First-principles data

Task: estimate the TASK on r2SCAN geometries result for InAlP2 (P-4m2) with a substitutional C concentration of 3.4×10²⁰/cm³ (3.12% of In lattice sites) (ordered alloy, periodic neutral dopants, undoped r2SCAN lattice, site symmetry m, no SOC) (remark: not checked against measurements; another form is close in energy, and other methods may prefer it).
Answer: calculated band center of the lowest spin-majority impurity band in the band gap, measured from the valence band maximum 0.45 eV, calculated bottom of the lowest in-gap impurity band (majority spin) above the VBM 0.39 eV, calculated lowest spin-majority gap impurity band, upper edge above the VBM 0.48 eV, occupied fraction of the lowest majority-spin defect band in the energy gap 100 %, carbon share of the lowest majority-spin impurity-derived band in the band gap 33 % and fraction on the neighbours of C of the lowest majority-spin impurity band in the gap 31 %